Q: What does r2SCAN+rVV10 give for a gain peak (mostly the umbrella of CH3 bonded to Al) in the infrared difference spectrum (after less before, reacting groups only, field normal to the surface, 20 cm-1 line width) of the step AlMe2* → AlMe* + Me* (earlier: AlMe3 monomer dissociates at its bond to Me) on uncovered amorphous InGaZnO$_{4}$ (cell covering 1.2 square nanometres) (remark: not checked against measurements; one small patch, and a learned potential made the glass; the product may have lower forms)?
A: The infrared intensity gained (per cell, as that of one line of the same height) is 3.3 km/mol.